N on O's site near the interface of amorphous SiO2 on amorphous InGaZnO4, 0.8 Å into the amorphous InGaZnO4 from interface 1, at a site bonded to 1 Ga + 1 In + 1 Si / HSE (remark: one site in one model; a metastable level; the glass itself may hold the carrier; includes a wider rearrangement of the stack; not converged with the cell's size; this method missed its lab check) / ε(+2/+1) − E_VBM, a-SiO2: 2.38 eV / energy from the +2/+1 transition level up to the amorphous SiO2 CBM: 5.09 eV
Si vacancy near the interface of SiO2 on the (1-100) face of 4H-SiC, on the 4H-SiC side, 2.1 Å from interface 2, site with 4 C nearest neighbors / HSE (remark: one site in one model; the defect moves or rebonds away from this site; includes a wider rearrangement of the stack; this method missed its lab check) / ε(+1/0) − E_VBM, a-SiO2: 4.98 eV / energy from the +1/0 transition level up to the amorphous SiO2 CBM: 2.49 eV / (0/-2) charge transition level above the VBM of 4H-SiC: 2.98 eV / 0/-2 transition level below the CBM of 4H-SiC: 0.15 eV / ε(0/-2) − E_VBM, a-SiO2: 5.48 eV / energy from the 0/-2 transition level up to the amorphous SiO2 CBM: 1.99 eV